At the r2SCAN level, O interstitial near the amorphous HfO2/amorphous In3GaZn2O8 interface (4.3 Å into the amorphous In3GaZn2O8 from interface 2, bonded to 2 In + 2 Zn at charge +2, bonded to 3 In + 1 Zn at charge -2) (remark: one site in one model; the glass itself may hold the carrier; the defect moves or rebonds away from this site; its depth differs with its charge; the same calculation in HSE06 missed its lab check) shows a thermodynamic transition level ε(+2/+1) relative to the valence band maximum of amorphous In3GaZn2O8 of 0.07 eV. At the RPBE ΔSCF on r²SCAN+rVV10 geometries level, a C atom (bonded to 3 H and C) of intact adsorbed BuPO3H2 on Ru(0001), with a quarter layer of O in hcp hollows (2×2) (coverage 0.57 per nm²) (remark: its lab check passed, but had no case like this) shows a C 1s binding energy (referenced to the Fermi level, calibrated to one measured line) of 284.23 eV. At the LDA level, polar orthorhombic (Pca21) Hf0.5Zr0.5O2 with N on 3.12% of the anion sites and compensating vacancies on 1.56% of the O sites ((111) film at 0% biaxial strain, one quasi-random Hf16Zr16O61N2 cell, single domain, axis 1 the long one and 3 along the polarization as counted from fluorite) (remark: not checked against measurements) shows a second-order elastic constant C11 of 409 GPa, a second-order elastic constant C22 of 400 GPa, a second-order elastic constant C33 of 399 GPa, a second-order elastic constant C23 of 140 GPa, a second-order elastic constant C13 of 133 GPa and a second-order elastic constant C12 of 167 GPa. According to transition-state theory with Eckart tunneling on PW6B95-D3(BJ)//ωB97X-D3(BJ), the protonolysis reaction GaF2I(g) + HI(g) → GaFI2(g) + HF(g) (remark: the same calculation in ωB97M-V missed its lab check on rates; overstated, as the saddle lies below the reactants) has a log₁₀[k∞(100 °C)/(cm³ molec⁻¹ s⁻¹)] of -11.2, a log₁₀[k∞(200 °C)/(cm³ molec⁻¹ s⁻¹)] of -11.6, a log₁₀[k∞(300 °C)/(cm³ molec⁻¹ s⁻¹)] of -11.8 and a log₁₀[k∞(400 °C)/(cm³ molec⁻¹ s⁻¹)] of -12.0.